{"formula": "Al₂NiDy₂Ca₂Sr₂O₁₁", "sg": "C2/m", "xc": "r2SCAN meta-GGA", "ρ [g/cm3]": 6.01, "decomposition energy (negative if stable) [meV atom⁻¹]": 17}
{"formula": "Bi₂Mg", "sg": "R-3m", "case": "no spin", "xc": "r2SCAN+rVV10", "ρ [g/cm3]": 7.70, "cohesive energy [eV atom⁻¹]": 2.30, "density of states at the Fermi level [per eV per atom]": 0.677}
{"formula": "ZrTiV2O6", "sg": "R3", "xc": "r2SCAN+U", "ρ [g/cm3]": 5.00, "decomposition energy (negative if stable) [meV atom⁻¹]": 37}
{"formula": "Na2AgAl3Se6", "sg": "C2/c", "xc": "r2SCAN meta-GGA", "ρ [g/cm3]": 3.95, "decomposition energy (negative if stable) [meV atom⁻¹]": 3, "cohesive energy [eV atom⁻¹]": 3.64}
{"formula": "ScSe", "sg": "P63/mmc", "xc": "r2SCAN meta-GGA", "ρ [g/cm3]": 4.98, "decomposition energy (negative if stable) [meV atom⁻¹]": 26, "cohesive energy [eV atom⁻¹]": 5.09, "density of states at the Fermi level [per eV per atom]": 0.58}
{"formula": "SnMgO₂F₂", "sg": "Pmma", "xc": "r2SCAN meta-GGA", "ρ [g/cm3]": 5.06, "decomposition energy (negative if stable) [meV atom⁻¹]": 24, "cohesive energy [eV atom⁻¹]": 4.90}
{"formula": "BaSn₂O₆H₆", "sg": "R-3", "xc": "r2SCAN meta-GGA", "ρ [g/cm3]": 3.78, "decomposition energy (negative if stable) [meV atom⁻¹]": 91, "cohesive energy [eV atom⁻¹]": 4.03}
{"formula": "Ti₂CrMg₂O₈", "sg": "P2₁/c", "xc": "r2SCAN+U", "ρ [g/cm3]": 4.10, "decomposition energy (negative if stable) [meV atom⁻¹]": 93}
{"formula": "Mg₆Se₇", "sg": "P-3m1", "xc": "r2SCAN+rVV10", "ρ [g/cm3]": 4.22, "decomposition energy (negative if stable) [meV atom⁻¹]": 48, "cohesive energy [eV atom⁻¹]": 3.61}
{"formula": "Ho₂SrTe₃", "sg": "P-3m1", "xc": "r2SCAN meta-GGA", "ρ [g/cm3]": 7.13, "decomposition energy (negative if stable) [meV atom⁻¹]": 35, "density of states at the Fermi level [per eV per atom]": 0.37}
{"formula": "SnZn₂Cs₄GeTe₈", "sg": "Cc", "xc": "r2SCAN+rVV10", "ρ [g/cm3]": 4.87, "decomposition energy (negative if stable) [meV atom⁻¹]": 2, "cohesive energy [eV atom⁻¹]": 2.90}
{"formula": "AuSr₂Te", "sg": "Cmcm", "xc": "r2SCAN+rVV10", "ρ [g/cm3]": 6.22, "decomposition energy (negative if stable) [meV atom⁻¹]": 91, "cohesive energy [eV atom⁻¹]": 3.87, "density of states at the Fermi level [per eV per atom]": 0.43}
{"formula": "Y8P6N", "sg": "Fm-3m", "xc": "r2SCAN meta-GGA", "ρ [g/cm3]": 4.35, "decomposition energy (negative if stable) [meV atom⁻¹]": 72, "cohesive energy [eV atom⁻¹]": 5.56, "density of states at the Fermi level [per eV per atom]": 0.46}
{"formula": "Na₂S₃", "sg": "Cm", "xc": "r2SCAN+rVV10", "ρ [g/cm3]": 2.16, "decomposition energy (negative if stable) [meV atom⁻¹]": 29, "cohesive energy [eV atom⁻¹]": 3.10}
{"formula": "Sn₂PbAs₂", "sg": "R-3m", "xc": "optB86b-vdW", "ρ [g/cm3]": 7.38, "decomposition energy (negative if stable) [meV atom⁻¹]": -10, "density of states at the Fermi level [per eV per atom]": 0.29}
{"formula": "Pd2MoO4", "sg": "P2/c", "xc": "r2SCAN meta-GGA", "ρ [g/cm3]": 7.09, "decomposition energy (negative if stable) [meV atom⁻¹]": 45, "cohesive energy [eV atom⁻¹]": 4.90, "density of states at the Fermi level [per eV per atom]": 0.16}
{"formula": "HgBi₃Ba₄O₁₂", "sg": "R-3", "xc": "r2SCAN+rVV10", "ρ [g/cm3]": 8.19, "decomposition energy (negative if stable) [meV atom⁻¹]": 8, "cohesive energy [eV atom⁻¹]": 4.52, "density of states at the Fermi level [per eV per atom]": 0.05}
{"formula": "AlFe₄CuS₈", "sg": "P-4", "xc": "r2SCAN meta-GGA", "ρ [g/cm3]": 3.35, "decomposition energy (negative if stable) [meV atom⁻¹]": 47, "cohesive energy [eV atom⁻¹]": 4.18, "density of states at the Fermi level [per eV per atom]": 0.04}
{"formula": "Th₃Ge₂", "sg": "P4/mbm", "lab value": "density 10.48 g/cm³ (tetragonal)", "xc": "r2SCAN meta-GGA", "ρ [g/cm3]": 10.50, "decomposition energy (negative if stable) [meV atom⁻¹]": -4, "cohesive energy [eV atom⁻¹]": 5.87, "density of states at the Fermi level [per eV per atom]": 0.83}
{"formula": "CsCuO", "sg": "I41/amd", "xc": "r2SCAN meta-GGA", "ρ [g/cm3]": 4.35, "decomposition energy (negative if stable) [meV atom⁻¹]": 108, "cohesive energy [eV atom⁻¹]": 3.44}
{"formula": "AmCuO₂", "sg": "P6₃/mmc", "xc": "r2SCAN+U", "ρ [g/cm3]": 8.35, "decomposition energy (negative if stable) [meV atom⁻¹]": 132}
{"formula": "Al₆Be₆C₃Se₅S₄", "sg": "P1", "xc": "r2SCAN meta-GGA", "ρ [g/cm3]": 3.35, "decomposition energy (negative if stable) [meV atom⁻¹]": 43, "cohesive energy [eV atom⁻¹]": 4.63}
{"formula": "ZrN", "sg": "P6₃/mmc", "lab value": "ZrN (cubic, Fm-3m): density 7.35 g/cm³ (theoretical density)", "xc": "HSE06 hybrid DFT", "ρ [g/cm3]": 7.35}
{"formula": "CaSn2O5", "sg": "Cmcm", "xc": "r2SCAN meta-GGA", "ρ [g/cm3]": 5.20, "decomposition energy (negative if stable) [meV atom⁻¹]": 96, "cohesive energy [eV atom⁻¹]": 4.99}
{"formula": "RbGeSbO₅", "sg": "Pna2₁", "xc": "r2SCAN meta-GGA", "ρ [g/cm3]": 4.89, "decomposition energy (negative if stable) [meV atom⁻¹]": -44, "cohesive energy [eV atom⁻¹]": 4.51}
{"formula": "NiSrO₂", "sg": "Cmcm", "xc": "r2SCAN+U", "ρ [g/cm3]": 5.36, "decomposition energy (negative if stable) [meV atom⁻¹]": 128}
{"formula": "CaLa4Ti4O15", "sg": "P-3c1", "xc": "DFT (PBEsol)", "ρ [g/cm3]": 5.99}
{"formula": "ScBr₂Cl", "sg": "C2/m", "xc": "r2SCAN+D4", "ρ [g/cm3]": 3.46, "decomposition energy (negative if stable) [meV atom⁻¹]": 35}
{"formula": "1T-SiTe2", "sg": "P-3m1", "lab value": "SiTe2 (phase not stated): density 4.39 g/cm³", "xc": "r2SCAN+D4", "ρ [g/cm3]": 5.58, "decomposition energy (negative if stable) [meV atom⁻¹]": 131, "density of states at the Fermi level [per eV per atom]": 0.49}
{"formula": "GaZr₂N", "sg": "P6₃/mmc", "xc": "r2SCAN meta-GGA", "ρ [g/cm3]": 6.86, "decomposition energy (negative if stable) [meV atom⁻¹]": 69, "cohesive energy [eV atom⁻¹]": 6.02, "density of states at the Fermi level [per eV per atom]": 0.31}
{"formula": "LaTa3O6", "sg": "P6322", "xc": "r2SCAN meta-GGA", "ρ [g/cm3]": 9.52, "decomposition energy (negative if stable) [meV atom⁻¹]": 31, "cohesive energy [eV atom⁻¹]": 7.45}
{"formula": "PbNb₆TaZr₂", "sg": "P4/mmm", "case": "no spin", "xc": "r2SCAN meta-GGA", "ρ [g/cm3]": 9.42, "cohesive energy [eV atom⁻¹]": 6.06, "density of states at the Fermi level [per eV per atom]": 1.261}